Compound	Theory	Result
chalcopyrite cadmium tin diphosphide	r2SCAN+rVV10	volume per atom 25.2 Å³ per atom
rhombohedral zinc thioindate	DFT-r2SCAN	r²SCAN mean hole effective mass m$_{h}$* 0.83 m0; DOS effective mass of electrons m$_{de}$ 0.17 m0; electron effective mass in the lightest direction 0.16 m0; effective electron mass m$_{n}$* in the direction of largest mass 0.19 m0; vertical energy gap from the conduction band edge to the next band up 1.55 eV; valence-band DOS effective mass 2.43 m0